DFT results

Compound  Symmetry  Case  Theory  Remark  Result
zinc fluorotitanate  P$\bar{3}$1c  $\mathrm{V_{Zn}}^{0}$, cell size N$_{atoms}$ = 48  r²SCAN  -  net spin moment of the cell 2 μB; largest spin moment on one atom 0.150 μB
CdMg$_{2}$O$_{5}$Zn$_{2}$  C2  $\mathrm{V_{Mg}}^{0}$, pure-element reservoirs, 30-atom supercell  r2SCAN+D3(BJ)-ATM  -  formation energy 9.02 eV
BaCaCu$_{2}$Si$_{2}$  P$\bar{3}$m1  -  GGA-PBEsol  -  formation energy -0.33 eV per atom
Bi$_{3}$IrO$_{7}$  Cmcm  $\mathrm{P_{Bi}}$ (4-fold site), 1 out of 12  r²SCAN  doubtful: the cell's symmetry or starting geometry may have kept it from a lower structure  substitution energy -0.28 eV
AlAs$_{4}$In$_{7}$P$_{4}$  Cm  -  B1WC  -  calculated widest gap near the Fermi level 0.919 eV; calculated gap between filled and empty levels 0.919 eV
FeHf$_{3}$Rh$_{2}$ (110) surface  P4/mmm  film thickness 8.8 Å  r²SCAN  doubtful  surface energy 1.85 J/m²
Ge$_{11}$Si$_{5}$  P1  $\mathrm{C_{Ge}}$ (site 1 of 11), 1 out of 44  HSE  doubtful: the cell isn't fully relaxed  substitution energy 2.14 eV
NbPt$_{3}$Rh (001) surface  Cmcm  film thickness 5.8 Å  r²SCAN  -  mean distance to the nearest neighbour 2.680 Å; distance between the film's outermost nuclei 3.859 Å; shortest distance between two atoms 2.647 Å
CaNRh  P4$_{2}$/mmc  $\mathrm{C_{i}}^{0}$, pure-element reservoirs, 24-atom supercell  vdW-DF3-opt1  doubtful: it includes the strain energy of another functional's geometry  formation energy 1.71 eV
Y3Si4  Cmcm  -  GGA-PBEsol  -  lattice constant a 3.937 Å; lattice constant b 10.42 Å; lattice constant c 13.53 Å
Ca$_{2}$Se$_{4}$SrY  P2/m  $\mathrm{V_{Sr}}^{0}$, cell size N$_{atoms}$ = 32  vdW-DF-cx  -  density of states within about 0.4 eV of the Fermi level 0.210 states/eV per atom
Cd$_{8}$Se$_{3}$Te$_{5}$  Cm  $\mathrm{Zn_{Cd}}$ (site 5 of 5), 1 out of 16  rMS-RPBEl  -  calculated widest gap near the Fermi level 0.787 eV; calculated gap between filled and empty levels 0.787 eV
As$_{2}$Ba$_{3}$Ca$_{3}$P$_{4}$  P$\bar{6}$2m  -  SOGGA  -  calculated gap between filled and empty levels 0.030 eV
AsCaFRu  P4/nmm  -  AM05  -  density of states within about 0.2 eV of the Fermi level 0.242 states/eV per atom
AgCa$_{2}$In  Fm$\bar{3}$m  $\mathrm{Pt_{Ag}}$, 1 out of 8  GGA-PBEsol  -  substitution energy -0.76 eV
P$_{2}$YZr (10$\bar{1}$0) surface  R$\bar{3}$m  film thickness 5.5 Å  GGA-PBEsol  -  calculated band gap 0.00 eV
CuGaMg$_{3}$Y$_{3}$Zn  P3  $\mathrm{Ga_{Y}}^{0}$, cell size N$_{atoms}$ = 27  r²SCAN  -  density of states within about 0.4 eV of the Fermi level 0.627 states/eV per atom
GaIn$_{7}$Se$_{8}$  P3m1  $\mathrm{V_{In}}^{0}$ (site 7 of 7), cell size N$_{atoms}$ = 48  r2SCANh  doubtful  net spin moment of the cell 0.500 μB; largest spin moment on one atom 0.035 μB
HfNTi  C2/m  -  r²SCAN  -  shortest distance between two atoms 2.088 Å
hafnium mononitride  P6$_{3}$/mmc  $\mathrm{C_{N}}$, 1 out of 24  r²SCAN  -  density of states within about 0.4 eV of the Fermi level 0.231 states/eV per atom
Cd$_{6}$S$_{2}$Se$_{5}$Zn  R3m  $\mathrm{Zn_{Cd}}^{0}$ (site 1 of 6), pure-element reservoirs, 42-atom supercell  r2SCAN+D4  doubtful: it includes the strain energy of another functional's geometry  formation energy -0.14 eV
AgCo$_{2}$Zn$_{9}$  P4/mmm  $\mathrm{Co_{Zn}}^{0}$ (site 1 of 4), cell size N$_{atoms}$ = 48  GGA-PBEsol  -  density of states within about 0.4 eV of the Fermi level 0.513 states/eV per atom; spin polarisation near the Fermi level -3.93 %; net spin moment of the cell 0.468 μB; largest spin moment on one atom 0.450 μB
wolframite-type magnesium molybdate (010) surface  -  film thickness 17.1 Å  r²SCAN  -  electron affinity 4.09 eV
AlCaSi  I4$_{1}$md  -  SevenNet-0 (machine-learned potential)  -  formation energy -0.42 eV per atom
In$_{3}$Sc$_{2}$Sr  P4/mmm  -  HSEsol  -  density of states within about 0.4 eV of the Fermi level 0.492 states/eV per atom
ferruccite (NaBF4)  Cmcm  (100) surface, 6.8 Å film  r²SCAN  -  ionization potential 9.93 eV
BaCd$_{2}$Cs$_{2}$Se$_{4}$  C2/m  $\mathrm{S_{Se}}$ (3-fold site), 1 out of 12  MS1  doubtful: it includes the strain energy of another functional's geometry  substitution energy 0.06 eV
AlLa$_{5}$Pd$_{2}$  Fmmm  $\mathrm{Sn_{Al}}$, 1 out of 4  MS-B86bl  doubtful: it includes the strain energy of another functional's geometry  substitution energy -1.31 eV
Al$_{3}$MoRu$_{4}$  I4/mmm  $\mathrm{V_{Mo}}^{0}$, pure-element reservoirs, 32-atom supercell  r²SCAN  doubtful  formation energy 4.07 eV
Hf3ZrSe12  Cm  -  rVV10  -  formation energy -0.97 eV per atom
Br$_{2}$I$_{4}$Rb$_{2}$Tc (001) surface  C2/m  film thickness 12.6 Å  HISS  -  work function 6.08 eV
HfIn$_{2}$Pd$_{4}$Sb$_{2}$Ti$_{3}$  C2  -  HSE12  doubtful  mean electron effective mass 0.82 electron masses